[r²SCAN] Ru8CuAl7 [I4/mmm], biaxially strained by +0.5% in the (001) plane: unit cell dimension a = 8.468 Å, unit-cell parameter c = 5.918 Å, density = 8.305 g/cm3, average nearest-neighbor distance ⟨dNN⟩ = 2.572 Å, shortest Al–neighbor distance in the first coordination shell = 2.581 Å, longest Al–neighbour distance in the first coordination sphere = 2.602 Å
[PET-MAD-S 1.6 (machine-learned potential)] Hg3Cd4SeTe6 [Cm]: lowest ω_opt(Γ) (< 0 if imaginary) = 16.65 1/cm